At the ωB97X-D3(BJ) level, the gas-phase protolysis TiFI3 + HI → TiI4 + HF shows a first reactant's reacting Ti–F bond length of 1.73 angstrom, a Ti–F Mayer bond order in the first reactant (reacting bond) of 1.05, a Hirshfeld partial charge on the Ti atom of the first reactant of 0.33 e, a second reactant's reacting H–I bond length of 1.61 angstrom and a H–I Mayer bond order in the second reactant (reacting bond) of 0.99.